DFT results

Calculations on the (10-10) face of AlW2Nb2C3 [P6_3/mmc] with DFT-r2SCAN yield a surface energy γ of 1.8 J/m². Calculations on Pt8Te [I4/mmm] with r²SCAN+rVV10 yield a ΔEf of 0.0 eV/atom. Calculations on AlNi3LiO8 [R-3m] (temperature: 300) with r²SCAN+U yield a c-axis lattice thermal conductivity at 300 K from the Boltzmann transport equation with r2SCAN+U of 28.87 W m⁻¹ K⁻¹ and a r2SCAN+U isotope effect P = κ_pure/κ_nat − 1 on the lattice thermal conductivity at 300 K of 2.7 %. With DFT-r2SCAN, we obtain for Mg13GeO12 [P4/nmm] a density of 3.66 g/cm³, an energy above the convex hull of competing phases of 60 meV/atom, a cohesive energy of 5.02 eV/atom and a total density of states (TDOS) at EF of 0.03 per eV per atom.